Compound & Case & Theory & Remark & Solute binding energy at the most stable site relative to an interstitial site in bulk Cu, negative if bound [eV] \\
\hline
O at the Σ17 (410)[001] symmetric tilt grain boundary in fcc Cu & one solute atom per 0.79 nm² & RPBE & the same calculation in r2SCAN missed its lab check & -1.10 \\